methyl-functionalized amorphous SiO2 (model of SiOCH) with 2.8 Si-CH3/nm² and 1.4 OH/nm², reaction Ru(tmm)(CO)3 → Ru(tmm)(CO)2* + CO (Ru(tmm)(CO)3 = tricarbonyl(trimethylenemethane)ruthenium) at a full inhibitor layer of (dimethylamino)dimethyl(3,3,3-trifluoropropyl)silane (bound by SiMe2(C2H4CF3)(NMe2) + H* → SiC5H10F3* + C2H7N; 0.7 per nm²), 1.45 nm² of surface per supercell
functional: r2SCAN+rVV10
remark: one patch of a glass that a learned potential made; the slab may have a lower form
QTAIM charge of the reacting O atom at the transition state: -1.67 e
QTAIM charge of the reacting Ru atom at the transition state: 0.85 e
QTAIM charge of the reacting C atom at the transition state: 1.17 e